| crystal | symmetry | case | method | remark | ⁵³Cr isotropic HFCC a_iso [MHz] | ⁵³Cr dipolar hyperfine coupling A_dip (A∥ = A_iso + 2A_dip) [MHz] |
|---|---|---|---|---|---|---|
| monoclinic HfO2 | P21/c | Cr on Hf's site, charge +1, spin 1/2, about C1 symmetry, nucleus: Cr with 6 O at 1.64 to 2.22 Å, part of the defect and with the most spin | HSE06 | transition-metal guests' couplings missed their lab check; the orbital term is left out, and may be large | 27.4 | 27.2 |
| InGaZnO4 | P2/m | Cr on Ga's site, Ga and Zn ordered in rows, charge +1, spin 1, about Cs symmetry, nucleus: Cr with 5 O at 1.75 to 2.09 Å, part of the defect and with the most spin | PBEsol on HSE06 geometries | transition-metal guests' couplings missed their lab check; the orbital term is left out, and may be large | 24.8 | -11.0 |
| diamond cubic Si | #227 | Crᵢ-Ge_Si associate, charge +1, spin 5/2, about C2v symmetry, nucleus: Cr with 9 Si at 2.47 to 2.76 Å and 1 Ge at 2.78 Å, part of the defect and with the most spin | DD-PBE0 on HSE06 geometries | transition-metal guests' couplings missed their lab check; the orbital term is left out, and may be large | 15.4 | -0.07 |
| wurtzite ZnO | #186 | Cr_Zn, charge +2, spin 1, about C3v symmetry, nucleus: Cr with 4 O at 1.78 to 1.79 Å, part of the defect and with the most spin | HSE06 | transition-metal guests' couplings missed their lab check; the orbital term is left out, and may be large | 22.9 | -1.51 |
| β-Si₃N₄ | #176 | Cr_Si, charge -2, spin 2, about Cs symmetry, nucleus: Cr with 4 N at 1.94 to 2.00 Å, part of the defect and with the most spin | PBEsol on HSE06 geometries | transition-metal guests' couplings missed their lab check; the orbital term is left out, and may be large | 19.4 | 4.51 |
| wurtzite GaN | #186 | Cr_Ga, charge +1, spin 1, about C3v symmetry, nucleus: Cr with 4 N at 1.87 to 1.88 Å, part of the defect and with the most spin | PBEsol on HSE06 geometries | transition-metal guests' couplings missed their lab check; the orbital term is left out, and may be large | 19.8 | -1.06 |